DFT results

| crystal | symmetry | case | theory | density of states within about 0.4 eV of the Fermi level [states/eV per atom] |
|---|---|---|---|---|
| SnGe14C | P3m1 | V_Ge^{0} (site 11 of 14), 48-atom cell | GFN1-xTB (tight binding) | 0.233 |
| Zr3MoRu2Si3 (zirconium molybdenum ruthenium silicide) | Cm | Nb_Zr (site 1 of 2), 1 in 9 | DFT-PBEsol | 0.401 |
| TaPt14Cu | P4/mmm | Al substituting for Pt (site 5 of 5), 7.14% Al | WC | 0.848 |
| TiS (titanium sulfide) | P-6m2 | - | DFT-r2SCAN | 0.271 |